Computed values

PBEsol ΔSCF on r2SCAN+rVV10 geometries predicts that a surface Ge atom (bonded to 3 Ge, and to C of the adsorbate; 0.6 Å below the adsorbate-free surface's top heavy atom) beside intact adsorbed CF3COOH on Ge(100)-p(2×2) (clean, buckled dimers) (coverage 0.78 per nm²) (remark: a 3p hole stands in for the 3d one) has a Ge 3d5/2 binding energy (referenced to the vacuum level of the adsorbate-free surface, calibrated to one measured line) of 33.80 eV and a Ge 3d5/2 CLS relative to the substrate component of -0.02 eV.